Simulation summary

## Al (Fm-3m), Ru-N pair (Ru on Al's site and interstitial N), 108-site supercell
PBEsol on rescaled r2SCAN geometries results
remark: not checked against measurements; takes r2SCAN's k-mesh correction, which is too large for this functional; may not be converged with the k-mesh; only an order of magnitude, with no vibrational entropy
log₁₀ K$_{eq}$ for the pairing reaction X + Y ⇌ XY at 100 °C (dilute limit, concentrations normalized per host atom): 2.3
log₁₀ K$_{eq}$ for the pairing reaction X + Y ⇌ XY at 400 °C (dilute limit, concentrations normalized per host atom): 1.8

## copper (Fm$\bar{3}$m), pair of F atoms, each substituting for Cu,, 108 atoms in the defect-free supercell
PBEsol on rescaled r2SCAN geometries results
remark: not checked against measurements; the two sharing one site, which wasn't tried, may be lower; only an order of magnitude, with no vibrational entropy
log₁₀ K$_{eq}$ for the pairing reaction X + Y ⇌ XY at 100 °C (dilute limit, concentrations normalized per host atom): 5.8
log₁₀ K$_{eq}$ for the pairing reaction X + Y ⇌ XY at 400 °C (dilute limit, concentrations normalized per host atom): 2.6